{"compound": "uncovered (111) face of aluminum", "system": "surface Al atom (bonded to 9 Al, and to C of the adsorbate; 0.2 Å above the adsorbate-free surface's top heavy atom; one of 2 alike) beside intact adsorbed CF2, adsorbed at an areal density of 0.91/nm²", "method": "r²SCAN ΔSCF on r²SCAN+rVV10 geometries", "remark": "its lab check passed, but had no case like this; at best metastable, as a reacted form is lower", "Al 2p3/2 core-level binding energy relative to E_F (calibrated against one experimental peak) [eV]": 72.58, "Al 2p3/2 core-level shift with respect to the substrate line [eV]": -0.07, "initial-state component of the Al 2p3/2 binding energy shift with respect to the substrate line [eV]": -0.12, "core-hole screening contribution to the Al 2p3/2 BE shift relative to the substrate signal [eV]": 0.05}
{"compound": "bare AlN(10-10)", "system": "surface Al atom (bonded to H and 3 N; 0.1 Å below the adsorbate-free surface's top heavy atom) beside intact adsorbed SiH2I2, coverage 1.08 per nm²", "method": "r²SCAN ΔSCF on r²SCAN+rVV10 geometries", "remark": "its lab check passed, but had no case like this; its calibration, in a metal, may not carry over; at best metastable, as a reacted form is lower", "BE(Al 2p3/2) relative to E_vac of the surface prior to adsorption (single-line experimental calibration) [eV]": 78.55}